First-principles data

| formula | system | functional | result |
|---|---|---|---|
| free-standing monolayer h-BN with a four-atom hole (one N and its three neighbours) whose 6 rim atoms each carry one H, plus one adsorbed Na atom | at the transition state for crossing the sheet | r2SCAN+rVV10 | minimum Na–B distance 2.91 Å; sheet distortion energy (E_dist) 0.80 eV |
| single gas-phase pair of neutral Cs and Pb atoms | spin treatment: unrestricted, state: lowest found | scalar-relativistic r2SCAN | number of spin-up minus spin-down electrons with the atoms 1 Å apart 1; number of spin-up minus spin-down electrons with the atoms 1.1 Å apart 1; number of spin-up minus spin-down electrons with the atoms 1.2 Å apart 1; number of spin-up minus spin-down electrons with the atoms 1.3 Å apart 1; number of spin-up minus spin-down electrons with the atoms 1.4 Å apart 1; number of spin-up minus spin-down electrons with the atoms 1.5 Å apart 1 |